* baddeleyite-type HfO₂, Nb–La complex (Nb_{Hf}–La_{Hf}), charge +1, spin 1/2, about C1 symmetry, nucleus: O with 1 O at 2.09 Å and 4 Hf at 2.20 to 2.50 Å, with the most spin: r²SCAN on HSE06 geometries (remark: in a test radical the isotropic part was over 25% off the all-electron value) ¹⁷O isotropic hyperfine coupling constant -94.4 MHz, anisotropic ¹⁷O hyperfine coupling constant b (A∥ = a + 2b) -72.8 MHz
* α-Al₂O₃ (R-3c), N–Ga complex (N_{O}–Ga_{Al}), charge +2, spin 1/2, about C1 symmetry, nucleus: O with 1 N at 1.44 Å and 3 Al at 1.87 to 2.15 Å, 1.44 Å from the atom with the most spin: DD-PBE0 on HSE06 geometries ¹⁷O isotropic hyperfine coupling constant -8.06 MHz, anisotropic ¹⁷O hyperfine coupling constant b (A∥ = a + 2b) -14.4 MHz, ¹⁷O quadrupolar coupling constant CQ -13.4 MHz, net unpaired spin inside the atomic Voronoi polyhedron 0.061 electrons
* hexagonal La₂O₃, Sb incorporated on the La sublattice (Sb_{La}), charge -1, spin 1/2, about Cs symmetry, nucleus: O with 1 Sb at 2.04 Å and 3 La at 2.44 to 2.46 Å, 2.04 Å from the atom with the most spin: DD-PBE0 on HSE06 geometries (remark: this charge is never the stable one) ¹⁷O isotropic hyperfine coupling constant -7.91 MHz, anisotropic ¹⁷O hyperfine coupling constant b (A∥ = a + 2b) -6.97 MHz, ¹⁷O quadrupolar coupling constant CQ -4.25 MHz, net unpaired spin inside the atomic Voronoi polyhedron 0.051 electrons
* HfZrO4 (Pc), La on Hf's site next to N on O's site, polar orthorhombic phase, Hf and Zr in alternate (001) planes, charge +1, spin 1/2, on the O site with 2 Hf and 2 Zr at a mean 2.19 Å, about C1 symmetry, nucleus: O with 2 Hf at 2.03 to 2.21 Å and 1 Zr at 2.13 Å, 2.64 Å from the atom with the most spin: r²SCAN on HSE06 geometries (remark: this charge is never the stable one; in a test radical the isotropic part was over 25% off the all-electron value) ¹⁷O isotropic hyperfine coupling constant -8.07 MHz, anisotropic ¹⁷O hyperfine coupling constant b (A∥ = a + 2b) -5.42 MHz
* monoclinic ZrO₂, Ta–Sr complex (Ta_{Zr}–Sr_{Zr}), charge 0, spin 1/2, about C1 symmetry, nucleus: O with 1 O at 2.09 Å and 4 Zr at 2.22 to 2.47 Å, 2.09 Å from the atom with the most spin: r²SCAN on HSE06 geometries (remark: this charge is never the stable one; in a test radical the isotropic part was over 25% off the all-electron value) ¹⁷O isotropic hyperfine coupling constant -98.0 MHz, anisotropic ¹⁷O hyperfine coupling constant b (A∥ = a + 2b) -68.8 MHz
* alpha-quartz SiO₂ (P3₂21), Zr–Zr complex (Zr_{Si}–Zr_{Si}), charge -1, spin 1/2, about C1 symmetry, nucleus: O with 1 Si at 1.59 Å and 1 Zr at 1.97 Å, 4.64 Å from the atom with the most spin: DD-PBE0 on HSE06 geometries (remark: a lower, rearranged state exists) ¹⁷O isotropic hyperfine coupling constant -14.9 MHz, anisotropic ¹⁷O hyperfine coupling constant b (A∥ = a + 2b) -2.98 MHz, ¹⁷O quadrupolar coupling constant CQ -2.84 MHz, net unpaired spin inside the atomic Voronoi polyhedron 0.018 electrons
* beta-Ga2O3 (C2/m), S on O's site next to a vacancy of Ga, charge 0, spin 1/2, on the Ga site with 4 O at a mean 1.84 Å and the O site with 3 Ga at a mean 1.87 Å, about C1 symmetry, nucleus: O with 3 Ga at 1.83 to 1.99 Å, 3.14 Å from the atom with the most spin: r²SCAN on HSE06 geometries (remark: a lower, rearranged state exists; in a test radical the isotropic part was over 25% off the all-electron value) ¹⁷O isotropic hyperfine coupling constant -5.83 MHz, anisotropic ¹⁷O hyperfine coupling constant b (A∥ = a + 2b) -4.22 MHz
* zinc oxide, Tc at the Zn position, charge +2, spin 1/2, about Cs symmetry, nucleus: O with 1 Tc at 1.90 Å and 3 Zn at 2.05 to 2.10 Å, 1.9 Å from the atom with the most spin, mean of 2 alike: r²SCAN on HSE06 geometries (remark: the ground state is unsure; in a test radical the isotropic part was over 25% off the all-electron value) ¹⁷O isotropic hyperfine coupling constant -1.53 MHz, anisotropic ¹⁷O hyperfine coupling constant b (A∥ = a + 2b) -4.35 MHz